With PBE, we obtain for VMoO5 (Amm2) a cell parameter a of 3.731 Å, a b lattice parameter of 3.716 Å, a cell length c of 12.66 Å, a calculated density of 4.293 g/cm³ and a ⟨dNN⟩ of 1.868 Å. Calculations on Cu3TaAs2I2 (Cmm2) (at 3 GPa) with PBEsol yield a cell parameter a of 7.999 Å, a b lattice parameter of 7.872 Å, a cell length c of 5.651 Å, a calculated density of 7.235 g/cm³, a ⟨dNN⟩ of 2.428 Å and a shortest As–X distance (X in the first shell) of 2.355 Å. Calculations on Al2BaO6Sn (No. 155) (4.5 GPa) with PBE yield a cell parameter a of 5.364 Å, a cell length c of 13.41 Å, a calculated density of 6.052 g/cm³, a ⟨dNN⟩ of 2.007 Å, a shortest Sn–X distance (X in the first shell) of 2.071 Å and a d_max from Sn to its first coordination shell of 2.071 Å. Calculations on NbSi4W (No. 12) (uniaxial strain ε = -1.5% along [010]) with PBE yield a cell parameter a of 8.692 Å, a b lattice parameter of 3.206 Å, a cell length c of 6.561 Å, a calculated density of 7.627 g/cm³, a ⟨dNN⟩ of 2.643 Å and a shortest W–X distance (X in the first shell) of 2.640 Å.